Simulation summary

In₂GeSiO₇ (Cm) / SevenNet-l3i5 (machine-learned potential) / wavenumber of the lowest-lying optical phonon at the Brillouin zone centre (negative if imaginary) 96.16 cm^-1
Tl₅Bi₃ (I4/mcm) / GGA-PBEsol / DOS near EF (about ±0.4 eV) 0.506 states/eV per atom
MnTi₂SnO₆ (R3) / DFT-LDA (remark: doubtful: it includes the strain energy of another functional's geometry) / formation enthalpy -2.55 eV atom⁻¹
layered LiTiO₂, uniaxially strained by +0.8% along [1-100] / GGA-PBE / average volume per atom 9.3 Å3/atom
In₂GaAlSb₄ (Pmm2), uniaxially strained by +3% along [010] / PBE+D3 / computed VBM–CBM gap 0.00 eV
cubic Laves phase ThRu₂, biaxial ε∥ = -1%, (001) plane / r2SCAN meta-GGA (remark: without LO-TO splitting) / highest-frequency Γ mode without LO–TO splitting 240 cm^-1
In₂GaSb₃ (Cm) / MACE-MPA-0 (machine-learned potential) / average volume per atom 33.9 Å3/atom
Ge₄SSe₃ (Pm), uniaxially strained by +1.2% along [100] / rVV10 / a-axis lattice constant 4.562 Å / lattice parameter b 3.870 Å / c-axis lattice parameter 11.10 Å / mass density 4.740 g/cm³ / nearest-neighbor distance averaged over all atoms 2.566 Å / shortest Se nearest-neighbour distance 2.614 Å
cubic SrTiO3 (Pm-3m) / GLLB-SC / computed Eg (direct) 4.222 eV [lab value: smallest direct gap = 3.75 eV (cubic perovskite)]
Cd₃MgTe₂Se₂ (Pm) / PET-OMAD-S (machine-learned potential) / B0 43 GPa
Li₃N (P6/mmm) / PBE+D3 / computed Eg (direct) 1.349 eV
anatase TiO₂ (I4₁/amd), sheared by +3% between the [110] and [001] axes / DFT-LDA / computed VBM–CBM gap 2.04 eV [lab value: unstrained TiO2 (anatase, I41/amd): band gap = 3.2 eV (bulk value)]
W₅Re₁₂Mn₁₂ (R3m) / GGA-PBE / maximum spin magnetic moment on a single atom 1.490 μ_B
In₅PAs₄ (R3m) / HSE06 hybrid DFT / computed VBM–CBM gap 0.53 eV
KLi₆BiO₆ (R-3m) / revPBE+D3(BJ) (remark: doubtful: it includes the strain energy of another functional's geometry) / formation enthalpy -1.77 eV atom⁻¹
IrCo (R-3m), -2.4% (11-20) biaxial strain, out-of-plane dimension fixed / GGA-PBEsol / nearest-neighbor distance averaged over all atoms 2.507 Å / shortest Co nearest-neighbour distance 2.507 Å / first-shell Co bond distance (max.) 2.635 Å